Computed values

We ran PBEsol on TaRh5 in P-62m and found that its elastic constant C33 is 517.0 GPa, its elastic constant C44 is 111.6 GPa, its Drude plasma energy (mean over directions) is 4.397 eV, its Drude plasma energy (in the basal plane) is 4.013 eV, its Drude plasma energy (along c) is 5.079 eV and its resistivity times mean free path, ρλ (mean over directions) is 7.909 10⁻¹⁶ Ω m².

When ScCoRhSi2 in I-4m2 is calculated with HSE06, the elastic constant C33 is 319.2 GPa, the elastic constant C44 is 94.46 GPa, the Poisson's ratio (Hill average) is 0.260, the longitudinal speed of sound in a polycrystal is 7.148 km/s, the transverse speed of sound in a polycrystal is 4.072 km/s and the elastic Debye temperature is 554.8 K.

We ran PBEsol on RbLiTeO4 in I-4 and found that its elastic constant C33 is 33.95 GPa, its elastic constant C44 is 9.95 GPa, its Poisson's ratio (Hill average) is 0.265, its longitudinal speed of sound in a polycrystal is 3.390 km/s, its transverse speed of sound in a polycrystal is 1.917 km/s and its elastic Debye temperature is 240.5 K.

We ran PBEsol on SrInAlTe4 in P4/nbm and found that its elastic constant C33 is 62.12 GPa, its elastic constant C44 is 13.71 GPa, its Poisson's ratio (Hill average) is 0.255, its longitudinal speed of sound in a polycrystal is 2.942 km/s, its transverse speed of sound in a polycrystal is 1.688 km/s and its elastic Debye temperature is 172.6 K.

We ran rVV10 on MgS2O6 in R3 and found that its elastic constant C33 is 32.28 GPa, its elastic constant C44 is 3.16 GPa and its Poisson's ratio (Hill average) is 0.232.

We ran PBEsol on TiNbGe in I4/mmm and found that its elastic constant C33 is 319.5 GPa, its elastic constant C44 is 57.95 GPa and its Poisson's ratio (Hill average) is 0.378.

We ran PBEsol on LaAg2GeSi in I4mm and found that its elastic constant C33 is 159.5 GPa, its elastic constant C44 is 70.52 GPa, its Poisson's ratio (Hill average) is 0.264, its longitudinal speed of sound in a polycrystal is 4.760 km/s, its transverse speed of sound in a polycrystal is 2.696 km/s and its elastic Debye temperature is 330.9 K.

When Sc3Pt2 in P-3m1 is calculated with HSE06, the elastic constant C33 is 175.7 GPa, the elastic constant C44 is 60.14 GPa, the Poisson's ratio (Hill average) is 0.321, the longitudinal speed of sound in a polycrystal is 4.577 km/s, the transverse speed of sound in a polycrystal is 2.348 km/s and the elastic Debye temperature is 286.9 K.

We ran PBEsol on BaSrCa2O2S2 in P3m1 and found that its elastic constant C33 is 78.42 GPa, its elastic constant C44 is 24.63 GPa, its Poisson's ratio (Hill average) is 0.330, its longitudinal speed of sound in a polycrystal is 4.878 km/s, its transverse speed of sound in a polycrystal is 2.457 km/s and its elastic Debye temperature is 284.9 K.

We ran PBEsol on Nb3Mn2Pd in P4/mmm and found that its elastic constant C33 is 341.6 GPa, its elastic constant C44 is 76.45 GPa, its Poisson's ratio (Hill average) is 0.336, its longitudinal speed of sound in a polycrystal is 5.909 km/s, its transverse speed of sound in a polycrystal is 2.935 km/s and its elastic Debye temperature is 400.7 K.

We ran HSE06 on LaZrNi2Ge2 in P-3m1 and found that its elastic constant C33 is 180.7 GPa, its elastic constant C44 is 59.05 GPa, its Poisson's ratio (Hill average) is 0.260, its longitudinal speed of sound in a polycrystal is 5.247 km/s, its transverse speed of sound in a polycrystal is 2.988 km/s and its elastic Debye temperature is 375.3 K.

We ran rVV10 on Pt3Se4Te2 in P3m1 and found that its elastic constant C33 is 49.47 GPa, its elastic constant C44 is 25.86 GPa and its Poisson's ratio (Hill average) is 0.275.

When CuHf2Bi3 in P-4m2 is calculated with PBEsol, the elastic constant C33 is 155.2 GPa, the elastic constant C44 is 40.31 GPa, the Poisson's ratio (Hill average) is 0.294, the longitudinal speed of sound in a polycrystal is 3.443 km/s, the transverse speed of sound in a polycrystal is 1.861 km/s and the elastic Debye temperature is 217.9 K.

We ran PBEsol on Ba2Al4Si3As in P-4m2 and found that its elastic constant C33 is 121.8 GPa, its elastic constant C44 is 39.84 GPa, its Poisson's ratio (Hill average) is 0.281, its longitudinal speed of sound in a polycrystal is 5.067 km/s, its transverse speed of sound in a polycrystal is 2.796 km/s and its elastic Debye temperature is 332.5 K.

We ran PBEsol on Hf6N2O in P-31m and found that its elastic constant C33 is 364.4 GPa, its elastic constant C44 is 100.7 GPa, its Poisson's ratio (Hill average) is 0.251, its longitudinal speed of sound in a polycrystal is 5.022 km/s, its transverse speed of sound in a polycrystal is 2.895 km/s and its elastic Debye temperature is 386.6 K.

We ran LDA on OsSi2 in P4/mmm and found that its elastic constant C33 is 468.7 GPa, its elastic constant C44 is 66.29 GPa, its Poisson's ratio (Hill average) is 0.290, its longitudinal speed of sound in a polycrystal is 6.051 km/s, its transverse speed of sound in a polycrystal is 3.290 km/s and its elastic Debye temperature is 448.5 K.

When HfTaAg in P4/nmm is calculated with PBEsol, the elastic constant C33 is 205.6 GPa, the elastic constant C44 is 81.83 GPa, the Poisson's ratio (Hill average) is 0.319, the longitudinal speed of sound in a polycrystal is 4.075 km/s, the transverse speed of sound in a polycrystal is 2.103 km/s and the elastic Debye temperature is 265.7 K.

When Sr2SH2 in I4/mmm is calculated with PBEsol, the elastic constant C33 is 91.26 GPa, the elastic constant C44 is 15.00 GPa, the Poisson's ratio (Hill average) is 0.286, the longitudinal speed of sound in a polycrystal is 4.568 km/s, the transverse speed of sound in a polycrystal is 2.502 km/s and the elastic Debye temperature is 314.9 K.

When K2MgGeS4 in I-42m is calculated with PBEsol, the elastic constant C33 is 93.12 GPa, the elastic constant C44 is 11.37 GPa, the Poisson's ratio (Hill average) is 0.264, the longitudinal speed of sound in a polycrystal is 4.237 km/s, the transverse speed of sound in a polycrystal is 2.400 km/s and the elastic Debye temperature is 278.6 K.

We ran r²SCAN on MgCd2O3 in P-3m1 and found that its elastic constant C33 is 270.0 GPa, its elastic constant C44 is 64.19 GPa, its Poisson's ratio (Hill average) is 0.308, its longitudinal speed of sound in a polycrystal is 5.910 km/s, its transverse speed of sound in a polycrystal is 3.111 km/s and its elastic Debye temperature is 453.9 K.

We ran PBEsol on SrAuZn2Ge in I4mm and found that its elastic constant C33 is 126.5 GPa, its elastic constant C44 is 35.19 GPa, its Drude plasma energy (mean over directions) is 5.438 eV, its Drude plasma energy (in the basal plane) is 4.883 eV, its Drude plasma energy (along c) is 6.407 eV and its resistivity times mean free path, ρλ (mean over directions) is 14.98 10⁻¹⁶ Ω m².

We ran PBEsol on Ta2NbW3C3 in P3m1 and found that its elastic constant C33 is 537.6 GPa, its elastic constant C44 is 155.0 GPa, its Poisson's ratio (Hill average) is 0.258, its longitudinal speed of sound in a polycrystal is 5.935 km/s, its transverse speed of sound in a polycrystal is 3.389 km/s and its elastic Debye temperature is 477.6 K.

We ran PBEsol on Mn2Fe7 in P-31m (remark: not the ground state; doubtful) and found that its elastic constant C33 is 657.1 GPa, its elastic constant C44 is 153.1 GPa, its Poisson's ratio (Hill average) is 0.268, its longitudinal speed of sound in a polycrystal is 7.720 km/s, its transverse speed of sound in a polycrystal is 4.348 km/s and its elastic Debye temperature is 669.1 K.

We ran PBEsol on LuScTe in P4/nmm and found that its elastic constant C33 is 120.4 GPa, its elastic constant C44 is 40.72 GPa, its Drude plasma energy (mean over directions) is 3.259 eV, its Drude plasma energy (in the basal plane) is 3.453 eV, its Drude plasma energy (along c) is 2.832 eV and its resistivity times mean free path, ρλ (mean over directions) is 16.82 10⁻¹⁶ Ω m².

When LaIrGe in P4/nmm is calculated with PBEsol, the elastic constant C33 is 78.16 GPa, the elastic constant C44 is 26.93 GPa, the Drude plasma energy (mean over directions) is 2.145 eV, the Drude plasma energy (in the basal plane) is 1.957 eV, the Drude plasma energy (along c) is 2.478 eV and the resistivity times mean free path, ρλ (mean over directions) is 32.80 10⁻¹⁶ Ω m².

When RbK4CuO2S in P4/mmm is calculated with PBEsol, the elastic constant C33 is 67.88 GPa, the elastic constant C44 is 7.21 GPa, the Poisson's ratio (Hill average) is 0.306, the longitudinal speed of sound in a polycrystal is 4.110 km/s, the transverse speed of sound in a polycrystal is 2.174 km/s and the elastic Debye temperature is 242.3 K.

We ran PBEsol on Sr2PdZn in R3m and found that its elastic constant C33 is 28.85 GPa, its elastic constant C44 is 6.66 GPa, its Drude plasma energy (mean over directions) is 3.879 eV, its Drude plasma energy (in the basal plane) is 3.876 eV, its Drude plasma energy (along c) is 3.885 eV and its resistivity times mean free path, ρλ (mean over directions) is 19.27 10⁻¹⁶ Ω m².

When ZrPd5As in P4/mmm is calculated with PBEsol, the elastic constant C33 is 232.8 GPa, the elastic constant C44 is 64.78 GPa, the Poisson's ratio (Hill average) is 0.356, the longitudinal speed of sound in a polycrystal is 4.928 km/s, the transverse speed of sound in a polycrystal is 2.329 km/s and the elastic Debye temperature is 309.7 K.

When Ta2VSiC4 in P3m1 is calculated with HSE06, the elastic constant C33 is 359.0 GPa, the elastic constant C44 is 58.00 GPa, the Poisson's ratio (Hill average) is 0.336, the longitudinal speed of sound in a polycrystal is 6.353 km/s, the transverse speed of sound in a polycrystal is 3.160 km/s and the elastic Debye temperature is 455.9 K.

We ran r²SCAN on MgLa3Y2 in P4/mmm (remark: doubtful: it relaxed to a cell whose proportions differ from the given one's by over 8%) and found that its elastic constant C33 is 36.94 GPa, its elastic constant C44 is 27.66 GPa, its Poisson's ratio (Hill average) is 0.304, its longitudinal speed of sound in a polycrystal is 3.204 km/s, its transverse speed of sound in a polycrystal is 1.699 km/s and its elastic Debye temperature is 173.9 K.

When B2PSb in I-42d is calculated with PBEsol, the elastic constant C33 is 252.3 GPa, the elastic constant C44 is 141.9 GPa, the Poisson's ratio (Hill average) is 0.161, the Vickers hardness (empirical estimate) is 17.89 GPa, the longitudinal speed of sound in a polycrystal is 7.625 km/s and the transverse speed of sound in a polycrystal is 4.845 km/s.

We ran BEEF-vdW on Al3PO7 in R3m and found that its elastic constant C33 is 316.1 GPa, its elastic constant C44 is 79.66 GPa, its Poisson's ratio (Hill average) is 0.280, its longitudinal speed of sound in a polycrystal is 9.374 km/s, its transverse speed of sound in a polycrystal is 5.180 km/s and its elastic Debye temperature is 785.9 K.